Formula	Space group	System	Functional	Result
SnZn₂SiN₄	I4̄	T = 300 K	r2SCAN	cubic anharmonic force as a percentage of the harmonic force at classical thermal displacements 14; % of heat-carrying phonon scattering from 4ph processes 5; Wigner coherence term as a percentage of total κ_L 0.00
SrBa₅S₆	C2/m	T = 300 K	r2SCAN+rVV10	cubic anharmonic force as a percentage of the harmonic force at classical thermal displacements 19; % of heat-carrying phonon scattering from 4ph processes 6
BaCr(PO4)2	C2/m	at 600 K	r2SCAN+U	cubic anharmonic force as a percentage of the harmonic force at classical thermal displacements 20; % of heat-carrying phonon scattering from 4ph processes 21; Wigner coherence term as a percentage of total κ_L 25
OsTb₆I₁₀	P1̄	T = 600 K	r2SCAN+rVV10	cubic anharmonic force as a percentage of the harmonic force at classical thermal displacements 26; % of heat-carrying phonon scattering from 4ph processes 13; Wigner coherence term as a percentage of total κ_L 23
NdP₅	P2₁/m	T = 600 K	r2SCAN	cubic anharmonic force as a percentage of the harmonic force at classical thermal displacements 23; % of heat-carrying phonon scattering from 4ph processes 7; Wigner coherence term as a percentage of total κ_L 5
IrZnSbO₆	P4₂nm	T = 600 K	r2SCAN	cubic anharmonic force as a percentage of the harmonic force at classical thermal displacements 19; % of heat-carrying phonon scattering from 4ph processes 9; Wigner coherence term as a percentage of total κ_L 6
La₂TeO₆	P2₁2₁2₁	T = 600 K	r2SCAN	cubic anharmonic force as a percentage of the harmonic force at classical thermal displacements 20; % of heat-carrying phonon scattering from 4ph processes 7; Wigner coherence term as a percentage of total κ_L 27
Ca₂SrF₆	I4/mmm	T = 600 K	r2SCAN	cubic anharmonic force as a percentage of the harmonic force at classical thermal displacements 27; % of heat-carrying phonon scattering from 4ph processes 17; Wigner coherence term as a percentage of total κ_L 22
NiTm₂BaO₅	Immm	T = 300 K	r2SCAN+U	cubic anharmonic force as a percentage of the harmonic force at classical thermal displacements 14; % of heat-carrying phonon scattering from 4ph processes 10; Wigner coherence term as a percentage of total κ_L 13
Sn₂Sr₅As₆	Pbam	T = 300 K	r2SCAN+rVV10	cubic anharmonic force as a percentage of the harmonic force at classical thermal displacements 20; % of heat-carrying phonon scattering from 4ph processes 5; Wigner coherence term as a percentage of total κ_L 9
CrPS₄	P1̄	T = 300 K	r2SCAN+rVV10	cubic anharmonic force as a percentage of the harmonic force at classical thermal displacements 16; % of heat-carrying phonon scattering from 4ph processes 10; Wigner coherence term as a percentage of total κ_L 1
IrMnBa₂O₆	Fm3̄m	T = 300 K	r2SCAN+U	cubic anharmonic force as a percentage of the harmonic force at classical thermal displacements 22; % of heat-carrying phonon scattering from 4ph processes 13; Wigner coherence term as a percentage of total κ_L 11
olivine-type SmNaGeO₄	-	T = 300 K	r2SCAN	cubic anharmonic force as a percentage of the harmonic force at classical thermal displacements 16; % of heat-carrying phonon scattering from 4ph processes 5; Wigner coherence term as a percentage of total κ_L 8
Na2ZnSi2O6	Fdd2	at 300 K	r2SCAN	cubic anharmonic force as a percentage of the harmonic force at classical thermal displacements 16; % of heat-carrying phonon scattering from 4ph processes 19; Wigner coherence term as a percentage of total κ_L 22
GaCuS₂	Pmn2₁	T = 300 K	r2SCAN	cubic anharmonic force as a percentage of the harmonic force at classical thermal displacements 21; % of heat-carrying phonon scattering from 4ph processes 16; Wigner coherence term as a percentage of total κ_L 3
antifluorite Be₂C	-	T = 600 K	r2SCAN	cubic anharmonic force as a percentage of the harmonic force at classical thermal displacements 18; % of heat-carrying phonon scattering from 4ph processes 20; Wigner coherence term as a percentage of total κ_L 2
gamma-TaON	-	T = 600 K	r2SCAN	cubic anharmonic force as a percentage of the harmonic force at classical thermal displacements 18; % of heat-carrying phonon scattering from 4ph processes 12; Wigner coherence term as a percentage of total κ_L 15
SmLiP₄O₁₂	C2/c	T = 600 K	r2SCAN	cubic anharmonic force as a percentage of the harmonic force at classical thermal displacements 18; % of heat-carrying phonon scattering from 4ph processes 23; Wigner coherence term as a percentage of total κ_L 30
MgF₂	I4₁/amd	T = 600 K	r2SCAN	cubic anharmonic force as a percentage of the harmonic force at classical thermal displacements 24; % of heat-carrying phonon scattering from 4ph processes 18; Wigner coherence term as a percentage of total κ_L 10
Cu₂Ca₃O₄Cl₂	I4/mmm	T = 300 K	r2SCAN	cubic anharmonic force as a percentage of the harmonic force at classical thermal displacements 17; % of heat-carrying phonon scattering from 4ph processes 12; Wigner coherence term as a percentage of total κ_L 11
Hf7ZrO16	P1	at 300 K	r2SCAN	cubic anharmonic force as a percentage of the harmonic force at classical thermal displacements 12; % of heat-carrying phonon scattering from 4ph processes 3; Wigner coherence term as a percentage of total κ_L 7
YNaS₂	R3̄m	T = 300 K	r2SCAN	cubic anharmonic force as a percentage of the harmonic force at classical thermal displacements 19; % of heat-carrying phonon scattering from 4ph processes 12; Wigner coherence term as a percentage of total κ_L 2
MoLi₆N₄	P4₂/nmc	T = 300 K	r2SCAN	cubic anharmonic force as a percentage of the harmonic force at classical thermal displacements 16; % of heat-carrying phonon scattering from 4ph processes 4; Wigner coherence term as a percentage of total κ_L 6
ZnYAsO	P4/nmm	T = 300 K	r2SCAN	cubic anharmonic force as a percentage of the harmonic force at classical thermal displacements 18; % of heat-carrying phonon scattering from 4ph processes 8; Wigner coherence term as a percentage of total κ_L 3
MoSeS	P6̄m2	T = 300 K	r2SCAN+rVV10	cubic anharmonic force as a percentage of the harmonic force at classical thermal displacements 12; % of heat-carrying phonon scattering from 4ph processes 2; Wigner coherence term as a percentage of total κ_L 0.00
GaInCu₂S₄	I4̄	T = 600 K	r2SCAN	cubic anharmonic force as a percentage of the harmonic force at classical thermal displacements 30; % of heat-carrying phonon scattering from 4ph processes 25; Wigner coherence term as a percentage of total κ_L 6
Ag₂GeTe₃	Cmc2₁	T = 300 K	r2SCAN+rVV10	cubic anharmonic force as a percentage of the harmonic force at classical thermal displacements 25; % of heat-carrying phonon scattering from 4ph processes 30; Wigner coherence term as a percentage of total κ_L 21
Sr5CaO6	C2/m	at 300 K	r2SCAN	cubic anharmonic force as a percentage of the harmonic force at classical thermal displacements 15; % of heat-carrying phonon scattering from 4ph processes 7
Gd3WO6(BO3)	P63	at 600 K	r2SCAN	cubic anharmonic force as a percentage of the harmonic force at classical thermal displacements 20; % of heat-carrying phonon scattering from 4ph processes 10; Wigner coherence term as a percentage of total κ_L 36
RuAsTe	P2₁/c	T = 300 K	r2SCAN	cubic anharmonic force as a percentage of the harmonic force at classical thermal displacements 12; % of heat-carrying phonon scattering from 4ph processes 4; Wigner coherence term as a percentage of total κ_L 1
BiNi2InO6	R3	at 600 K	r2SCAN+U	cubic anharmonic force as a percentage of the harmonic force at classical thermal displacements 22; % of heat-carrying phonon scattering from 4ph processes 6; Wigner coherence term as a percentage of total κ_L 7
NiAs-type SnPt	-	T = 300 K	r2SCAN	cubic anharmonic force as a percentage of the harmonic force at classical thermal displacements 21; % of heat-carrying phonon scattering from 4ph processes 9; Wigner coherence term as a percentage of total κ_L 2